First-principles data

* ThTeF2 (Cmcm): r2SCAN+D4 theoretical band gap 2.04 eV
* BiCe₂N₂ (I4/mmm), (105) surface: r2SCAN surface energy 0.87 J/m2